{"formula": "Li2NH", "sg": "Pnma", "expt.": "Li2NH (phase not stated): density 1.48 g/cm³", "xc": "HSE", "calculated least direct gap [eV]": 4.02, "density [g/cm³]": 1.44, "energy above competing phases [meV/atom]": 15}
{"formula": "Au3TaS4", "sg": "P-43m", "xc": "HSE", "calculated least direct gap [eV]": 2.10, "calculated band gap with spin-orbit coupling [eV]": 1.17}
{"formula": "alpha-B2O3", "expt.": "density 2.56 g/cm³ (B2O3-I (hexagonal))", "xc": "PBE0", "calculated least direct gap [eV]": 9.43, "density [g/cm³]": 2.43}
{"formula": "ScAuSi", "sg": "F-43m", "xc": "r²SCAN", "calculated least direct gap [eV]": 1.66}